crystal, space group, system, method, remark, result
tetragonal CoPdZr₄, P4/mmm, -, DFT-PBEsol, -, net spin moment 0.07 μB per atom
rhombohedral Mo₆Ti, R3̄m, -, PET-OMat-S (machine-learned potential), without LO-TO splitting, top zone-centre optical mode 273 1/cm
BeZn2Ge3As6, C2, -, DFT-PBEsol, without LO-TO splitting, top zone-centre optical mode 524 1/cm
cubic F₆RaRb, Pm3̄, -1% uniaxial deformation along [001], PET-MAD-S 1.6 (machine-learned potential), -, "E_strained − E_unstrained -0.498 meV per atom; σ (uniaxial, tension positive) -0.069 GPa"
AgVF6, C2/m, +2% uniaxial strain along [010], DFT-HSE06, -, computed E_g^dir 2.131 eV
monoclinic InSSiTe₂, C2, -, SevenNet-l3i5+D3(BJ) (machine-learned potential), -, mean atomic volume 27.5 Å^3/atom
A15 Nb3Si, Pm-3n, -0.5% uniaxial strain along [110], PET-MAD-S 1.6 (machine-learned potential), -, "E_strained − E_unstrained 0.214 meV per atom; σ (uniaxial, tension positive) -0.850 GPa"
GaAl3SbAs3, R3m, -, DD-r2SCANH, -, computed band gap E_g 1.27 eV
Sc3Co6Cd2In, C2/m, -, PET-OMat-S (machine-learned potential), doubtful: the cell and its end members may not have kept one structure, ΔE_mix vs. P4/mmm ScCo₂In and P4/mmm ScCo₂Cd 1.931 meV per atom
orthorhombic F₅N₂Sb, Immm, -, HSE06+D3(BJ), -, computed E_g^dir 6.848 eV; Voigt–Reuss–Hill shear modulus 7.91 GPa; polycrystalline Young's modulus (Hill) 19.94 GPa; VRH Poisson's ratio 0.261
tetragonal Ge₂Mo₂TaZr, P4mm, -, DFT-PBEsol, -, lowest zone-center optical phonon frequency (negative if imaginary) 92.18 1/cm
rhombohedral nickel(II) telluride (NiTe), R3̄m, -, DFT-r2SCAN, -, DOS near E_F (about ±0.2 eV) 0.657 states/eV per atom; mean Fermi velocity ⟨v_F⟩ 5.179 10⁵ m/s